Simulation summary

Within optB88-vdW//rev-vdW-DF2, the dissociation step *CH3OH → *CH3 + *OH on the (321) facet of Mo (remark: the same calculation in rev-vdW-DF2 missed its lab check) is found to have an activation barrier from the adsorbed reactant of 0.72 eV and an energy of the transition state relative to the gas-phase reactant of -0.32 eV. the reaction SiH3I* → SiH2I* + H* on Si-terminated PtSi(011) (axes b < a < c) was studied in r2SCAN+rVV10//rev-vdW-DF2 (remark: the same calculation in rev-vdW-DF2 missed its lab check), where its activation barrier from the adsorbed reactant equals 0.38 eV and its energy of the transition state relative to the gas-phase reactant equals -0.16 eV. the reaction Al(CH3)3Cl* → Al(CH3)3* + Cl* on Ru(0001) was studied in optB88-vdW//rev-vdW-DF2 (remark: the same calculation in rev-vdW-DF2 missed its lab check; a bond is so stretched that an adsorbate may be little more than its pieces; the barrier may be far too high, as the path may not begin at the reactant's lowest pose; further bonds break past the saddle), where its activation barrier from the adsorbed reactant equals 1.36 eV. the reaction CH2CHCHCH2* → CH2CHCHCH* + H* on Si-terminated C54-TiSi2(111) was studied in optB88-vdW//rev-vdW-DF2 (remark: the same calculation in rev-vdW-DF2 missed its lab check), where its activation barrier from the adsorbed reactant equals 1.00 eV and its energy of the transition state relative to the gas-phase reactant equals -0.20 eV. the reaction BHCl2* → BHCl* + Cl* on Rh(211) was studied in r2SCAN+rVV10//rev-vdW-DF2 (remark: the same calculation in rev-vdW-DF2 missed its lab check; the slab's lower magnetic state isn't used), where its activation barrier from the adsorbed reactant equals 0.16 eV and its energy of the transition state relative to the gas-phase reactant equals -2.27 eV. Within rev-vdW-DF2, cleavage of nitrogen from surface-bound CH3C(CH2)(CH3)N, with CH3C(CH2)CH3 and N both staying adsorbed, on Mo5Si3(110) terminated by silicon (remark: this method missed its lab check) is found to have an activation barrier from the adsorbed reactant of 1.01 eV. Within optB88-vdW//rev-vdW-DF2, cleavage of fluorine from surface-bound SiFI3, with SiI3 and F both staying adsorbed, on NiSi2(111) terminated by silicon (remark: the same calculation in rev-vdW-DF2 missed its lab check; the path may rise further; only an estimate, as no saddle converged) is found to have an activation barrier from the adsorbed reactant of 0.34 eV and an energy of the transition state relative to the gas-phase reactant of -0.47 eV. Within RPBE//rev-vdW-DF2, the reaction CH2NH* → CH2N* + H* on W(110) is found to have an activation barrier from the adsorbed reactant of 1.00 eV and an energy of the transition state relative to the gas-phase reactant of -0.95 eV. Within rev-vdW-DF2, the reaction Nb(CH3)2* → Nb(CH2)(CH3)* + H* on Si-terminated NbSi2(10-12) (remark: this method missed its lab check; a bond is so stretched that an adsorbate may be little more than its pieces) is found to have an activation barrier from the adsorbed reactant of 0.85 eV. CH3I_ad → CH3_ad + I_ad on δ-Ni2Si (100) (Ni-terminated, axes b < a < c) was studied in RPBE//rev-vdW-DF2, where its activation barrier from the adsorbed reactant equals 0.55 eV and its energy of the transition state relative to the gas-phase reactant equals 0.12 eV. CCHCHCCC(a) → CCHCHC(a) + C2(a), IrAl(110), Al/Ir termination was studied in rev-vdW-DF2 (remark: this method missed its lab check), where its activation barrier from the adsorbed reactant equals 1.67 eV. the reaction AlCl3* → AlCl2* + Cl* on Al/Ni-terminated NiAl(110) precovered with 7.5 Cl per nm² (0.94 nm² surface supercell) was studied in RPBE//rev-vdW-DF2 (remark: the layer rearranges into a higher form than its reference, and a lower one may exist; an adsorbed state may be short-lived; the barrier may be too high, as the path starts above the reactants' lowest state; the saddle has no imaginary mode on a rigid slab; the reactant is unbound in this method, so this means little), where its activation barrier from the adsorbed reactant equals 1.08 eV. SiFI3* dissociation to SiFI2* + I* over the Ru/Si-terminated CsCl-type RuSi(110) slab was studied in optB88-vdW//rev-vdW-DF2 (remark: the same calculation in rev-vdW-DF2 missed its lab check; the saddle is mainly another motion than the bond's breaking), where its activation barrier from the adsorbed reactant equals 0.06 eV and its energy of the transition state relative to the gas-phase reactant equals -1.07 eV. Within optB88-vdW//rev-vdW-DF2, the decomposition of surface-bound CHOH to surface-bound HCO and hydrogen adatom on Cu(111) (remark: the same calculation in rev-vdW-DF2 missed its lab check) is found to have an activation barrier from the adsorbed reactant of 0.66 eV. Within r2SCAN+rVV10//rev-vdW-DF2, the reaction CH3NC(CH3)NC* → CH2NC(CH3)NC* + H* on Ni(111) (remark: the same calculation in rev-vdW-DF2 missed its lab check) is found to have an activation barrier from the adsorbed reactant of 0.83 eV. the dissociation of adsorbed CH3C(CH2)O into adsorbed CH3C(CH)O and H on the N/Ti-terminated TiN(100) surface was studied in optB88-vdW//rev-vdW-DF2 (remark: the same calculation in rev-vdW-DF2 missed its lab check), where its activation barrier from the adsorbed reactant equals 1.40 eV. Within RPBE//rev-vdW-DF2, SiN* → N* + Si* on Al/Co-terminated CoAl(110) is found to have an activation barrier from the adsorbed reactant of 0.78 eV. Within r2SCAN+rVV10//rev-vdW-DF2, cleavage of hydrogen from surface-bound CH3CH2CH2, with CH3CH2CH and H both staying adsorbed, on Mo3Si(110) terminated by silicon (remark: the same calculation in rev-vdW-DF2 missed its lab check) is found to have an activation barrier from the adsorbed reactant of 0.98 eV. Ta(NH2)I(ads) → TaI(ads) + NH2(ads) on ε-TaN(10-11) (N termination) was studied in RPBE//rev-vdW-DF2, where its activation barrier from the adsorbed reactant equals 0.68 eV. the dissociation step *CH3N(CH)CH → *CH3NCH + *CH on the (111) facet of Ir was studied in optB88-vdW//rev-vdW-DF2 (remark: the same calculation in rev-vdW-DF2 missed its lab check), where its activation barrier from the adsorbed reactant equals 0.96 eV. Within r2SCAN+rVV10//rev-vdW-DF2, the reaction CH* → C* + H* on Si-terminated IrSi(011) (axes b < a < c) (remark: the same calculation in rev-vdW-DF2 missed its lab check; the surface itself rearranges) is found to have an activation barrier from the adsorbed reactant of 1.43 eV. the reaction chain-C6* → 2 CCC* on Si-terminated tetragonal WSi2(112) (chain-C6: a chain of bare carbon atoms) was studied in optB88-vdW//rev-vdW-DF2 (remark: the same calculation in rev-vdW-DF2 missed its lab check), where its activation barrier from the adsorbed reactant equals 2.49 eV. Within r2SCAN+rVV10//rev-vdW-DF2, the adsorbed-state dissociation Sc(N(CH3)2)* → Sc* + N(CH3)2* on Al3Sc(111) terminated by both Al and Sc (remark: the same calculation in rev-vdW-DF2 missed its lab check) is found to have an activation barrier from the adsorbed reactant of 1.46 eV. CH3OH* dissociation to CH3O* and H* on the Mo/N termination of β-Mo2N(001) was studied in RPBE//rev-vdW-DF2, where its activation barrier from the adsorbed reactant equals 0.70 eV and its energy of the transition state relative to the gas-phase reactant equals 0.37 eV.